DFT results

With DFT-PBEsol, we obtain for Sc8AlInSe2S4 (space group C2/m) a computed band gap of 0.00 eV.